Relaxed structures from a DFT study of these cases:
- an N dangling bond (backed by three Ga) with added F near the interface of Al2O3 on GaN(0001)
- an N dangling bond (backed by three Ga) near the interface of Al2O3 on GaN(0001)

They can include metastable forms and reference structures, such as a clean host or a free molecule. Learned potentials proposed many of the starting structures, and made any amorphous part.

A periodic cell (Al52FGa75H3N75O79, charge -1, net moment 1 μB), relaxed in r2SCAN:
285
Lattice="11.4785 0 0 -0.4415 11.47 0 -0.3313 -0.3754 23.6772" pbc="T T T"
N 0.772 10.096 0.045
N 2.511 4.014 0.088
N 7.831 5.439 0.069
N 6.94 8.505 0.144
N 0.315 1.695 0.211
N 8.756 2.469 0.185
N 10.967 4.806 0.171
N 4.703 6.274 0.212
N 3.876 9.364 0.194
N 1.66 7.074 0.269
N 10.009 7.827 0.279
N 9.119 10.889 0.285
N 6.494 0.157 0.508
Ga 5.116 1.486 0.665
Ga 2.13 2.198 0.697
Ga 7.347 3.705 0.699
Ga 2.518 10.63 0.743
Ga 10.472 3.029 0.798
Ga 4.293 4.464 0.765
Ga 1.223 5.256 0.831
Ga 9.541 5.998 0.79
Ga 6.543 6.71 0.771
Ga 3.446 7.587 0.845
Ga 0.299 8.361 0.82
Ga 5.653 9.771 0.822
Ga 10.926 11.337 0.786
Ga 8.296 0.738 0.87
Ga 8.655 9.084 0.861
N 5.157 1.443 2.683
N 2.094 2.201 2.679
N 7.376 3.712 2.71
N 4.291 4.483 2.729
N 6.512 6.771 2.744
N 2.522 10.62 2.715
N 10.934 11.371 2.743
N 8.285 0.689 2.82
N 10.494 2.977 2.755
N 1.22 5.265 2.772
N 9.592 6.01 2.759
N 3.414 7.563 2.78
N 0.33 8.327 2.767
N 8.702 9.085 2.802
N 5.629 9.829 2.78
Ga 3.408 0.932 3.348
Ga 6.495 0.174 3.356
Ga 0.337 1.691 3.364
Ga 8.717 2.479 3.388
Ga 5.624 3.209 3.35
Ga 2.533 3.97 3.372
Ga 10.926 4.754 3.396
Ga 7.824 5.486 3.366
Ga 4.745 6.269 3.364
Ga 1.649 7.049 3.405
Ga 10.034 7.798 3.384
Ga 6.945 8.551 3.407
Ga 3.849 9.357 3.382
Ga 0.773 10.108 3.396
Ga 9.165 10.872 3.402
N 6.501 0.173 5.32
N 3.406 0.928 5.312
N 0.333 1.684 5.328
N 5.627 3.216 5.313
N 2.525 3.975 5.334
N 7.832 5.507 5.326
N 4.742 6.282 5.323
N 10.044 7.8 5.344
N 3.85 9.351 5.335
N 0.767 10.097 5.347
N 8.726 2.464 5.35
N 10.927 4.745 5.355
N 1.646 7.038 5.354
N 6.952 8.577 5.356
N 9.17 10.869 5.357
Ga 4.301 4.492 5.935
Ga 11.374 -0.094 5.994
Ga 8.272 0.671 5.963
Ga 5.172 1.436 5.951
Ga 2.088 2.192 5.98
Ga 10.495 2.956 5.984
Ga 7.392 3.729 5.965
Ga 1.208 5.255 5.992
Ga 9.593 6.017 5.972
Ga 6.516 6.786 5.957
Ga 3.416 7.56 5.956
Ga 0.324 8.315 5.99
Ga 8.729 9.082 5.98
Ga 5.621 9.863 5.96
Ga 2.525 10.621 5.976
N 8.279 0.66 7.922
N 5.161 1.441 7.901
N 2.083 2.19 7.943
N 10.505 2.944 7.948
N 7.399 3.731 7.92
N 4.303 4.503 7.881
N 9.591 6.012 7.925
N 6.528 6.807 7.905
N 3.413 7.565 7.906
N 0.33 8.303 7.945
N 8.749 9.082 7.933
N 5.619 9.876 7.911
N 2.516 10.618 7.925
N -0.09 -0.107 7.951
N 1.202 5.252 7.965
Ga 8.725 2.442 8.549
Ga 5.62 3.221 8.515
Ga 2.558 3.971 8.539
Ga 4.756 6.293 8.494
Ga 6.961 8.611 8.524
Ga 3.851 9.357 8.539
Ga 6.498 0.196 8.562
Ga 3.412 0.918 8.581
Ga 0.331 1.657 8.626
Ga 10.889 4.74 8.583
Ga 7.827 5.521 8.57
Ga 1.663 7.049 8.576
Ga 10.049 7.779 8.59
Ga 0.773 10.074 8.615
Ga 9.179 10.871 8.584
N 5.617 3.238 10.447
N 4.77 6.315 10.417
N 6.474 0.252 10.511
N 3.391 0.91 10.535
N 8.732 2.445 10.489
N 2.593 3.968 10.497
N 7.798 5.527 10.535
N 10.053 7.745 10.541
N 6.97 8.667 10.457
N 3.843 9.372 10.475
N 9.205 10.88 10.531
N 0.328 1.622 10.618
N 10.863 4.737 10.558
N 1.688 7.022 10.56
N 0.786 10.008 10.577
Ga 1.214 5.207 10.998
Ga 10.47 2.921 11.148
Ga 7.382 3.709 11.057
Ga 4.367 4.552 11.068
Ga 6.497 6.87 11.086
Ga 3.479 7.588 11.081
Ga 8.758 9.104 11.099
Ga 5.614 9.928 11.077
Ga 8.269 0.662 11.189
Ga 5.125 1.509 11.182
Ga 2.109 2.198 11.168
Ga 2.524 10.596 11.209
Ga 9.524 6.015 11.285
Ga 0.324 8.226 11.251
Ga -0.522 11.259 11.307
H 8.301 0.599 12.722
O 1.102 5.008 12.826
O 6.573 7.402 12.846
O 7.313 3.333 12.878
O 4.8 4.778 12.906
O 3.894 7.535 12.877
O 9.065 8.96 12.924
O 5.302 10.052 12.884
O 4.742 1.923 12.98
O 1.853 2.421 12.996
O 10.417 2.991 13.087
O 9.033 6.132 13.141
O 0.21 7.826 13.144
O -0.26 10.697 13.102
O 2.532 10.807 13.08
Al 8.135 7.673 13.678
Al 5.619 3.296 13.76
Al 0.557 3.556 13.78
Al 5.283 8.443 13.811
Al 8.745 2.902 13.89
Al 4.065 6.087 13.886
Al 0.849 6.366 13.924
Al 4.126 10.98 13.982
Al 10.561 9.182 14.082
Al 1.13 11.07 14.316
Al 2.932 2.34 14.428
O 2.456 6.188 14.705
O 8.695 1.335 14.757
O -0.255 5.24 14.846
Al 9.363 5.749 14.927
O 6.958 8.653 14.852
O 5.616 0.479 15.04
O 4.15 3.578 14.97
O 4.251 9.472 14.978
O 5.072 6.883 15.065
O 9.615 7.643 15.1
O 0.483 0.736 15.228
O 3.162 0.682 15.152
O 6.672 2.97 15.24
O 8.962 4.046 15.159
O 0.697 9.539 15.213
O 9.459 10.264 15.213
O 1.45 3.088 15.292
Al 10.197 0.517 15.386
Al 7.089 1.182 15.633
O 7.525 5.97 15.665
Al 7.98 9.654 15.934
Al 6.491 7.348 16.128
Al 7.455 4.243 16.279
Al 2.489 6.537 16.435
Al 4.584 0.854 16.528
Al 0.693 2.04 16.628
O 7.332 11.114 16.59
Al 4.322 3.973 16.694
Al -0.096 5.196 16.654
O 0.764 6.727 16.748
Al 4.095 9.212 16.669
O 10.365 1.574 16.792
O 2.665 8.228 16.82
O 9.756 5.851 16.943
Al 0.947 8.896 16.854
Al 9.567 7.62 17.058
O 7.936 8.297 17.086
O 6.225 1.431 17.263
O 3.863 2.366 17.267
O 5.899 4.53 17.342
O 3.168 5.205 17.346
O 5.332 8.09 17.341
O 10.72 8.901 17.424
O 0.199 3.683 17.461
O 4.024 10.785 17.494
O 8.521 3.841 17.737
Al 9.52 2.461 18.026
Al 7.213 0.326 18.131
O 1.586 1.412 18.091
O 1.539 9.802 18.419
Al 9.045 5.362 18.717
O 8.532 1.198 18.826
Al 3.29 2.316 18.944
O 9.637 7.208 19.001
Al 5.035 7.67 19.038
Al 1.578 -0.043 19.14
Al 10.284 9.378 19.089
Al 5.86 4.64 19.177
O -0.595 11.069 19.197
O 4.59 6.005 19.33
O 8.691 10.145 19.329
O 5.958 10.736 19.284
O 10.631 2.261 19.401
Al 0.34 3.549 19.353
O 2.166 3.695 19.35
O 10.729 5.01 19.384
Al 2.891 5.351 19.364
O 1.632 6.669 19.404
O 3.739 8.828 19.433
Al 4.137 10.655 19.4
O 3.416 0.603 19.599
Al 1.922 8.469 19.65
Al 9.978 0.58 19.706
O 4.806 3.26 19.674
O 7.511 5.13 19.683
Al -0.24 6.702 19.833
Al 7.165 9.561 19.84
O 6.495 7.982 19.881
O 0.079 8.527 20.06
O 1.573 -0.287 21.096
O 0.551 3.677 21.29
O 2.977 5.198 21.306
O 3.965 10.642 21.336
O 9.678 0.698 21.44
O 6.924 2.842 21.38
O 5.675 4.92 21.533
O 2.009 8.663 21.469
O 3.396 2.316 21.562
Al 5.202 3.085 21.568
O 9.116 3.81 21.604
Al 7.549 4.825 21.611
O 10.792 6.349 21.564
O 7.358 9.515 21.585
Al 3.143 0.473 21.662
O 8.011 6.752 21.73
O 4.793 7.669 21.733
O 10.001 9.296 21.757
Al 0.415 9.608 21.766
Al 2.223 3.671 21.869
Al 6.645 7.915 21.852
Al 8.365 2.027 21.956
Al 10.646 4.549 21.97
Al 4.38 5.967 22.036
Al 3.642 9.027 22.013
F 7.459 0.416 22.074
Al 9.559 7.53 22.114
Al 8.645 10.588 22.123
H -0.086 1.295 22.867
H 1.327 6.716 22.926
N 3.059 0.514 23.644
N 5.241 2.858 23.653

A periodic cell (Al52FGa75H3N75O79), relaxed in r2SCAN:
285
Lattice="11.4785 0 0 -0.4415 11.47 0 -0.3313 -0.3754 23.6772" pbc="T T T"
N 0.765 10.099 0.047
N 2.509 4.016 0.085
N 7.827 5.45 0.085
N 0.311 1.697 0.208
N 8.75 2.476 0.199
N 10.963 4.809 0.171
N 4.701 6.278 0.214
N 6.937 8.515 0.154
N 3.877 9.371 0.194
N 1.658 7.078 0.266
N 10.004 7.83 0.285
N 9.109 10.893 0.297
N 6.484 0.172 0.561
Ga 5.111 1.488 0.637
Ga 2.127 2.203 0.691
Ga 7.343 3.711 0.701
Ga 2.513 10.631 0.736
Ga 10.474 3.034 0.798
Ga 4.288 4.47 0.762
Ga 1.222 5.26 0.825
Ga 9.544 6.001 0.796
Ga 6.535 6.718 0.776
Ga 3.443 7.592 0.842
Ga 0.298 8.363 0.819
Ga 5.648 9.789 0.817
Ga 10.924 11.34 0.787
Ga 8.285 0.743 0.877
Ga 8.655 9.086 0.868
N 5.171 1.436 2.689
N 2.101 2.201 2.674
N 7.385 3.719 2.714
N 4.296 4.482 2.728
N 6.516 6.773 2.748
N 2.524 10.617 2.711
N 10.941 11.372 2.744
N 8.293 0.691 2.84
N 10.503 2.979 2.755
N 1.226 5.265 2.767
N 9.599 6.012 2.764
N 3.417 7.563 2.777
N 0.334 8.326 2.767
N 8.708 9.085 2.809
N 5.634 9.833 2.795
Ga 3.401 0.924 3.34
Ga 5.634 3.219 3.343
Ga 6.505 0.171 3.37
Ga 0.342 1.691 3.364
Ga 8.731 2.489 3.39
Ga 2.537 3.97 3.37
Ga 10.935 4.756 3.397
Ga 7.832 5.494 3.369
Ga 4.748 6.271 3.363
Ga 1.652 7.047 3.404
Ga 10.042 7.798 3.388
Ga 6.953 8.548 3.409
Ga 3.843 9.352 3.379
Ga 0.774 10.105 3.395
Ga 9.178 10.869 3.407
N 6.51 0.17 5.328
N 3.418 0.927 5.303
N 0.342 1.682 5.326
N 8.735 2.462 5.349
N 5.636 3.21 5.306
N 2.532 3.974 5.33
N 7.84 5.506 5.326
N 4.75 6.28 5.32
N 10.052 7.799 5.346
N 3.859 9.349 5.331
N 0.775 10.096 5.345
N 10.935 4.744 5.354
N 1.653 7.037 5.352
N 6.958 8.577 5.357
N 9.178 10.868 5.361
Ga 4.304 4.492 5.932
Ga 11.385 -0.094 5.998
Ga 8.284 0.67 5.97
Ga 5.178 1.434 5.955
Ga 2.095 2.194 5.979
Ga 10.508 2.957 5.987
Ga 7.401 3.73 5.964
Ga 1.216 5.255 5.994
Ga 9.603 6.017 5.975
Ga 6.521 6.783 5.958
Ga 3.422 7.556 5.956
Ga 0.333 8.314 5.992
Ga 8.739 9.08 5.983
Ga 5.628 9.859 5.966
Ga 2.532 10.619 5.975
N 8.289 0.658 7.923
N 5.171 1.438 7.899
N 2.093 2.187 7.938
N 10.514 2.942 7.947
N 7.408 3.728 7.915
N 4.313 4.5 7.874
N 9.6 6.01 7.925
N 6.537 6.805 7.902
N 3.422 7.563 7.903
N 0.339 8.302 7.944
N 8.757 9.08 7.934
N 5.628 9.873 7.911
N 2.525 10.617 7.921
N -0.081 -0.108 7.951
N 1.212 5.25 7.963
Ga 5.629 3.22 8.516
Ga 2.567 3.968 8.541
Ga 4.764 6.291 8.494
Ga 6.97 8.608 8.528
Ga 3.858 9.354 8.541
Ga 6.508 0.193 8.563
Ga 3.419 0.916 8.585
Ga 0.341 1.655 8.631
Ga 8.735 2.441 8.552
Ga 10.898 4.739 8.586
Ga 7.837 5.52 8.571
Ga 1.671 7.046 8.579
Ga 10.058 7.777 8.594
Ga 0.782 10.071 8.619
Ga 9.19 10.869 8.588
N 5.626 3.237 10.442
N 4.779 6.313 10.414
N 6.486 0.248 10.506
N 3.399 0.909 10.533
N 8.74 2.442 10.488
N 2.601 3.966 10.496
N 7.807 5.525 10.532
N 10.061 7.744 10.542
N 6.979 8.663 10.457
N 3.851 9.371 10.474
N 9.214 10.878 10.532
N 0.339 1.621 10.619
N 10.871 4.736 10.556
N 1.695 7.02 10.558
N 0.794 10.007 10.577
Ga 1.223 5.205 11
Ga 7.39 3.708 11.059
Ga 4.375 4.548 11.069
Ga 6.505 6.865 11.089
Ga 3.486 7.586 11.082
Ga 8.767 9.101 11.103
Ga 5.623 9.925 11.077
Ga 8.278 0.66 11.187
Ga 5.138 1.505 11.178
Ga 2.119 2.197 11.178
Ga 10.479 2.92 11.151
Ga 2.531 10.595 11.213
Ga 9.532 6.013 11.289
Ga 0.332 8.224 11.255
Ga -0.512 11.259 11.312
H 8.311 0.592 12.721
O 1.104 5.012 12.826
O 6.578 7.403 12.845
O 7.319 3.332 12.875
O 4.805 4.772 12.904
O 3.902 7.532 12.875
O 9.071 8.961 12.926
O 5.309 10.052 12.881
O 4.768 1.904 12.97
O 1.855 2.427 13.003
O 10.418 2.993 13.086
O 9.037 6.132 13.139
O 0.216 7.829 13.144
O -0.254 10.7 13.104
O 2.536 10.81 13.079
Al 8.139 7.674 13.681
Al 5.62 3.286 13.756
Al 0.551 3.566 13.783
Al 5.287 8.444 13.812
Al 8.746 2.902 13.891
Al 4.071 6.084 13.884
Al 0.855 6.37 13.926
Al 4.132 10.986 13.974
Al 10.566 9.185 14.086
Al 1.135 11.073 14.322
Al 2.909 2.344 14.452
O 2.463 6.186 14.704
O 8.694 1.333 14.752
O -0.252 5.239 14.843
Al 9.366 5.748 14.925
O 6.959 8.654 14.851
O 5.612 0.479 15.042
O 4.146 3.571 14.964
O 4.252 9.474 14.973
O 5.074 6.883 15.065
O 9.617 7.641 15.1
O 0.481 0.737 15.235
O 3.153 0.684 15.155
O 6.673 2.97 15.236
O 8.965 4.046 15.16
O 0.698 9.539 15.215
O 9.459 10.264 15.216
O 1.435 3.095 15.302
Al 10.194 0.517 15.389
Al 7.086 1.183 15.632
O 7.531 5.973 15.666
Al 7.978 9.658 15.934
Al 6.493 7.349 16.128
Al 7.455 4.245 16.273
Al 2.494 6.539 16.433
Al 4.579 0.854 16.525
Al 0.681 2.042 16.636
O 7.327 11.117 16.59
Al 4.317 3.972 16.688
Al -0.091 5.196 16.651
O 0.768 6.729 16.739
Al 4.096 9.215 16.663
O 10.356 1.576 16.796
O 2.669 8.229 16.825
O 9.762 5.85 16.948
Al 0.947 8.889 16.854
Al 9.565 7.619 17.053
O 7.936 8.3 17.088
O 6.217 1.435 17.262
O 3.853 2.367 17.26
O 5.894 4.535 17.33
O 3.163 5.203 17.349
O 5.332 8.094 17.341
O 10.721 8.896 17.426
O 0.192 3.687 17.473
O 4.019 10.786 17.495
O 8.513 3.844 17.738
Al 9.508 2.461 18.03
Al 7.201 0.329 18.129
O 1.582 1.417 18.099
O 1.533 9.8 18.425
Al 9.042 5.363 18.715
O 8.519 1.198 18.828
Al 3.269 2.313 18.93
O 9.631 7.207 19.008
Al 5.03 7.672 19.035
Al 1.57 -0.044 19.142
Al 10.281 9.378 19.085
Al 5.853 4.641 19.155
O -0.602 11.07 19.201
O 4.587 6.006 19.334
O 8.69 10.146 19.337
O 5.953 10.736 19.285
O 10.619 2.257 19.407
Al 0.328 3.546 19.359
O 2.157 3.694 19.364
O 10.713 5.004 19.408
Al 2.885 5.352 19.36
O 1.621 6.669 19.406
O 3.735 8.827 19.446
Al 4.131 10.655 19.397
O 3.409 0.606 19.603
Al 9.962 0.574 19.704
O 4.797 3.266 19.665
O 7.5 5.128 19.683
Al 1.916 8.469 19.654
Al -0.249 6.702 19.839
Al 7.16 9.56 19.835
O 6.489 7.98 19.885
O 0.068 8.532 20.073
O 1.566 -0.285 21.101
O 0.541 3.669 21.299
O 2.971 5.202 21.308
O 3.963 10.647 21.34
O 9.641 0.695 21.44
O 6.91 2.827 21.38
Al 5.189 3.086 21.543
O 5.67 4.913 21.549
O 2.004 8.664 21.475
Al 3.139 0.476 21.65
O 3.401 2.319 21.569
O 9.098 3.807 21.617
Al 7.538 4.822 21.593
O 10.783 6.352 21.574
O 7.346 9.518 21.585
O 7.997 6.748 21.742
O 4.79 7.67 21.741
Al 6.634 7.917 21.844
O 9.989 9.299 21.774
Al 0.408 9.607 21.763
Al 2.217 3.672 21.86
Al 8.35 2.023 21.963
Al 10.635 4.55 21.963
Al 4.374 5.967 22.035
Al 3.638 9.03 22.006
F 7.435 0.408 22.131
Al 9.55 7.532 22.118
Al 8.634 10.581 22.13
H -0.088 1.298 22.865
H 1.325 6.723 22.922
N 3.055 0.517 23.643
N 5.243 2.864 23.664

A periodic cell (Al52FGa75H3N75O79), relaxed in r2SCAN:
285
Lattice="11.4785 0 0 -0.4415 11.47 0 -0.3313 -0.3754 23.6772" pbc="T T T"
N 7.862 5.495 0.041
N 0.803 10.099 0.039
N 8.746 2.464 0.103
N 2.53 4.015 0.082
N 10.965 4.803 0.13
N 6.969 8.555 0.135
N 0.338 1.697 0.189
N 4.746 6.278 0.169
N 3.909 9.378 0.178
N 1.687 7.075 0.251
N 10.045 7.843 0.283
N 9.155 10.901 0.283
N 6.555 0.22 0.376
Ga 5.124 1.532 0.714
Ga 2.157 2.205 0.701
Ga 7.36 3.741 0.675
Ga 4.317 4.481 0.748
Ga 2.551 10.639 0.744
Ga 10.482 3.028 0.765
Ga 1.233 5.256 0.805
Ga 9.576 6.014 0.798
Ga 6.559 6.75 0.765
Ga 3.481 7.585 0.818
Ga 0.342 8.368 0.829
Ga 5.672 9.803 0.819
Ga 10.975 11.344 0.795
Ga 8.366 0.764 0.907
Ga 8.686 9.091 0.88
N 5.184 1.458 2.691
N 2.116 2.212 2.673
N 10.508 2.985 2.719
N 7.402 3.736 2.679
N 4.314 4.501 2.712
N 1.236 5.276 2.746
N 6.535 6.799 2.728
N 2.548 10.634 2.709
N 10.961 11.385 2.739
N 8.309 0.707 2.818
N 9.617 6.026 2.75
N 3.443 7.578 2.754
N 0.358 8.341 2.765
N 8.729 9.102 2.804
N 5.657 9.87 2.756
Ga 5.648 3.234 3.346
Ga 6.517 0.199 3.379
Ga 3.429 0.946 3.355
Ga 0.357 1.709 3.36
Ga 8.738 2.507 3.39
Ga 2.555 3.987 3.361
Ga 10.949 4.763 3.386
Ga 7.845 5.51 3.359
Ga 4.768 6.285 3.356
Ga 1.678 7.057 3.394
Ga 10.064 7.812 3.389
Ga 6.964 8.578 3.405
Ga 3.875 9.371 3.372
Ga 0.802 10.121 3.401
Ga 9.195 10.887 3.414
N 6.524 0.19 5.323
N 3.427 0.944 5.31
N 0.352 1.7 5.318
N 8.747 2.482 5.339
N 5.649 3.234 5.302
N 2.545 3.991 5.319
N 10.948 4.757 5.34
N 7.853 5.525 5.311
N 4.763 6.298 5.309
N 1.669 7.051 5.341
N 10.067 7.814 5.339
N 6.972 8.596 5.346
N 3.873 9.366 5.322
N 0.79 10.113 5.345
N 9.193 10.886 5.356
Ga 4.319 4.509 5.929
Ga -0.079 -0.077 5.998
Ga 8.296 0.689 5.967
Ga 5.19 1.456 5.953
Ga 2.107 2.209 5.978
Ga 10.517 2.972 5.986
Ga 7.412 3.748 5.96
Ga 1.23 5.268 5.988
Ga 9.616 6.031 5.966
Ga 6.535 6.802 5.95
Ga 3.437 7.575 5.951
Ga 0.349 8.328 5.988
Ga 8.751 9.096 5.979
Ga 5.64 9.877 5.963
Ga 2.55 10.635 5.978
N 8.298 0.675 7.917
N 5.179 1.456 7.897
N 2.1 2.206 7.936
N 10.525 2.957 7.944
N 7.418 3.746 7.906
N 4.317 4.517 7.871
N 9.612 6.026 7.915
N 6.546 6.819 7.893
N 3.43 7.58 7.899
N 0.351 8.318 7.94
N 8.77 9.095 7.926
N 5.637 9.887 7.907
N 2.537 10.634 7.924
N -0.069 -0.089 7.951
N 1.221 5.266 7.958
Ga 8.742 2.458 8.544
Ga 5.638 3.24 8.506
Ga 2.575 3.984 8.544
Ga 4.773 6.307 8.488
Ga 6.982 8.622 8.516
Ga 3.868 9.369 8.541
Ga 6.516 0.209 8.557
Ga 3.427 0.937 8.585
Ga 0.354 1.674 8.633
Ga 10.909 4.755 8.58
Ga 7.847 5.535 8.559
Ga 1.681 7.062 8.575
Ga 10.07 7.793 8.586
Ga 0.795 10.088 8.614
Ga 9.199 10.885 8.579
N 5.635 3.259 10.431
N 4.784 6.327 10.408
N 6.992 8.671 10.446
N 6.491 0.255 10.503
N 3.402 0.931 10.538
N 8.743 2.458 10.481
N 2.604 3.981 10.503
N 7.818 5.539 10.519
N 10.073 7.758 10.539
N 3.857 9.381 10.479
N 9.221 10.892 10.525
N 0.35 1.641 10.627
N 10.879 4.749 10.553
N 1.7 7.035 10.557
N 0.805 10.024 10.577
Ga 1.228 5.222 11.002
Ga 10.478 2.933 11.142
Ga 7.395 3.725 11.051
Ga 4.38 4.563 11.066
Ga 6.514 6.874 11.068
Ga 3.492 7.593 11.084
Ga 8.777 9.115 11.091
Ga 5.637 9.928 11.059
Ga 8.284 0.674 11.178
Ga 5.15 1.526 11.168
Ga 2.128 2.219 11.205
Ga 2.542 10.618 11.206
Ga 9.539 6.025 11.274
Ga 0.343 8.243 11.252
Ga -0.508 11.277 11.297
H 8.319 0.62 12.711
O 1.103 5.036 12.832
O 6.587 7.391 12.831
O 4.795 1.939 12.942
O 7.318 3.373 12.874
O 4.777 4.785 12.907
O 3.882 7.512 12.884
O 9.077 8.97 12.919
O 5.339 10.003 12.874
O 1.837 2.462 13.043
O 10.396 3.006 13.078
O 9.036 6.136 13.129
O -0.247 10.717 13.09
O 2.559 10.844 13.087
O 0.227 7.861 13.16
Al 5.604 3.314 13.74
Al 8.144 7.678 13.66
Al 0.508 3.599 13.788
Al 5.296 8.387 13.802
Al 8.729 2.903 13.881
Al 4.027 6.069 13.912
Al 0.837 6.385 13.934
Al 4.169 10.902 13.932
Al 10.571 9.21 14.067
Al 1.134 11.152 14.301
Al 2.841 2.411 14.527
O 8.65 1.334 14.752
O -0.29 5.236 14.819
O 2.426 6.204 14.754
O 6.966 8.627 14.848
Al 9.339 5.739 14.909
O 5.532 0.475 15.01
O 4.116 3.614 14.983
O 4.248 9.426 14.964
O 5.083 6.861 15.053
O 9.647 7.629 15.097
O 0.414 0.796 15.166
O 3.04 0.753 15.214
O 6.644 2.979 15.227
O 8.974 4.019 15.177
O 0.714 9.639 15.225
O 9.441 10.25 15.215
Al 10.142 0.506 15.365
O 1.356 3.157 15.358
Al 7.02 1.177 15.596
O 7.527 5.945 15.64
Al 7.959 9.644 15.94
Al 6.501 7.321 16.117
Al 7.459 4.226 16.282
Al 4.497 0.845 16.496
Al 2.416 6.498 16.502
Al 0.619 1.983 16.629
Al -0.162 5.067 16.625
O 7.247 11.094 16.556
Al 4.343 3.975 16.713
Al 4.067 9.164 16.653
O 10.323 1.441 16.841
O 2.582 8.224 16.835
O 0.74 6.502 16.891
Al 0.98 9.114 16.881
O 9.726 5.827 16.951
Al 9.62 7.612 17.017
O 7.967 8.272 17.078
O 6.14 1.437 17.213
O 3.809 2.378 17.258
O 5.325 8.06 17.333
O 5.92 4.534 17.358
O 3.222 5.217 17.401
O 10.771 8.907 17.42
O -0.02 3.558 17.504
O 3.973 10.757 17.456
O 8.499 3.824 17.764
Al 9.55 2.462 18.022
Al 7.138 0.359 18.084
O 1.51 1.404 18.108
O 1.555 9.868 18.468
Al 9.054 5.363 18.692
O 8.485 1.192 18.75
Al 3.272 2.33 18.939
O 9.69 7.224 18.992
Al 5.058 7.671 19.042
Al 10.278 9.322 19.095
Al 1.532 -0.009 19.204
Al 5.884 4.64 19.187
O 2.115 3.685 19.34
O 8.683 10.128 19.301
O 5.907 10.772 19.257
O -0.63 11.036 19.303
Al 0.295 3.479 19.385
O 10.701 4.969 19.446
Al 2.922 5.32 19.366
O 4.635 6.011 19.405
O 1.668 6.644 19.448
O 3.735 8.801 19.403
Al 4.078 10.649 19.355
O 10.553 2.204 19.5
O 3.387 0.624 19.587
Al 1.936 8.447 19.643
Al 9.852 0.504 19.667
O 4.768 3.298 19.652
O 7.529 5.198 19.698
Al -0.199 6.675 19.805
Al 7.131 9.644 19.829
O 6.493 8.058 19.908
O 0.109 8.511 20.057
O 1.57 -0.267 21.139
O 6.79 2.298 21.244
O 0.536 3.629 21.314
O 3.031 5.146 21.302
O 3.906 10.6 21.274
O 9.308 0.63 21.399
Al 5.232 2.979 21.529
O 5.783 4.81 21.532
O 2.022 8.634 21.471
O 3.408 2.297 21.559
O 8.998 3.876 21.59
Al 7.598 5.101 21.632
O 10.801 6.338 21.555
O 7.335 9.658 21.584
Al 3.162 0.468 21.664
O 8.032 6.888 21.72
O 4.826 7.653 21.737
O 10.049 9.277 21.747
Al 0.474 9.6 21.762
Al 8.362 2.154 21.882
Al 2.233 3.65 21.867
Al 10.624 4.543 21.923
Al 6.642 8.036 21.86
Al 4.459 5.915 21.982
Al 3.651 9.002 21.996
Al 9.628 7.534 22.13
Al 8.766 10.482 22.138
F 6.38 0.033 22.605
H -0.012 1.301 22.844
H 1.351 6.726 22.908
N 5.267 2.871 23.645
N 3.099 0.521 23.652
